With rev-vdW-DF2//r2SCAN+rVV10, we obtain for the reaction Ga (adatom) + Si (top layer) → Ga (top layer) + Si (adatom) (incorporation of an adatom) on clean Si(001)-(2×1) surface (in-plane supercell area 2.36 nm²) (remark: not checked against measurements) an E_inc (negative = favorable) of 0.25 eV.